Computed values

| crystal | symmetry | theory | net magnetic moment μ [μB per atom] |
|---|---|---|---|
| BaGdO3 | No. 74 | r²SCAN | 1.20 |
| Mn2TiS4 | No. 12 | r²SCAN | 0.00 |
| CsZn2CrBr8 | No. 148 | r²SCAN+U+rVV10 | 0.25 |
| Co3(AsO4)2 | No. 14 | r²SCAN+U | 0.00 |
| Li5Mn5O12 | No. 12 | r²SCAN+U | 0.00 |
| GdCu2ScO2Se2 | No. 99 | r²SCAN | 0.00 |
| Cs2Gd4Cu4S9 | No. 12 | r²SCAN | 0.00 |
| Fr4RuO4 | No. 87 | r²SCAN+rVV10 | 0.00 |
| (NH4)2ReF6 | P-3m1 | r²SCAN+rVV10 | 0.00 |
| Rb3CaNp2O9 | P-3m1 | r²SCAN | 0.00 |
| LaCuAsO | No. 129 | r²SCAN | 0.00 |
| K2NbBr2Cl4 | No. 12 | r²SCAN+rVV10 | 0.11 |
| MnPS3 | No. 14 | r²SCAN | 0.00 |
| Nb6VNi | No. 139 | r²SCAN | 0.00 |
| Ti3Fe3N | No. 227 | r²SCAN | 0.62 |
| Ba2NpSnS6 | No. 14 | r²SCAN+rVV10 | 0.30 |
| CaNb(BO3)2 | No. 148 | r²SCAN | 0.10 |
| EuCuIn4 | No. 63 | r²SCAN | 0.00 |
| Cr2As | No. 189 | r²SCAN | 0.27 |
| Co(PF6)2 | No. 2 | r²SCAN+U+rVV10 | 0.00 |
| MnRu5Al6 | Cmmm | r²SCAN | 0.00 |
| Sc2Fe3Co | No. 194 | r²SCAN | 1.15 |
| GdThB8 | No. 65 | r²SCAN | 0.00 |
| TlGeVTe3 | No. 11 | r²SCAN+rVV10 | 0.33 |